First-principles data

Compound & System & Theory & Remark & Ge-Ge Wiberg bond order (bond to the leaving group) & Intrinsic atomic orbital charge on the central Ge [e] & Intrinsic atomic orbital charge on the leaving Ge [e] & Ge-O Wiberg bond order (forming bond) \\
\hline
transition state in the aqueous oxidation of the Ge-Ge bond of GeH(SiH3)2-GeH3 (a cluster model of SiGe) by peracetic acid & 3 further explicit waters, etchant at 1 mol/L, one-step oxidation; at this point: 2 Ge-O bonds form, Ge-Ge breaks, O-O breaks and H transfer & ωB97M-V/SMD//B3LYP-D4 & probably too high, as this functional overestimates saddles with a long O-O bond & 0.72 & 0.02 & 0.38 & 0.22 \\